Calculated properties

According to rev-vdW-DF2//r²SCAN+rVV10, the reaction Mo(CO)6 → Mo(CO)5* + CO at a full inhibitor layer of trimethoxy(phenyl)silane (bound by SiPh(OMe)3 + H* → SiC8H11O2* + CH4O; 2.1 per nm²) on amorphous SiO₂ with 4.1×10¹⁴ OH/cm² (slab cell with a surface area of 1.45 nm²) (remark: not checked against measurements; from a constrained structure, not a true saddle; one patch of a glass that a learned potential made; the slab has a lower form) has a transition-state energy relative to the separated reactants of 1.56 eV, an Ea from the adsorbed state of 2.09 eV and a change in transition-state energy on inhibition, inhibited minus uninhibited, most favourable site on each surface of 1.03 eV.